Simulation summary

1. Hf3PN6 (Cmc21), conduction electrons: r2SCAN + SOC (remark: The undoped crystal's own electrons and holes change the coefficient by 10 μV/K or more up to 10²¹ per cm³ at 300 K, up to 10²¹ at 600 K and up to 10²¹ at 900 K, and the second set's often at heavier doping and lower temperature too. Those values, of which some even have their sign reversed, hang on the overlap, and on giving electrons and holes the same relaxation time. r2SCAN can close a real gap. HSE06 gives these bands no gap) Seebeck coefficient at 300 K (doping 1e+18 per cm³) -1 μV/K, Seebeck coefficient at 300 K (doping 1e+19 per cm³) -1 μV/K, Seebeck coefficient at 300 K (doping 1e+20 per cm³) -1 μV/K, Seebeck coefficient at 300 K (doping 1e+21 per cm³) 0 μV/K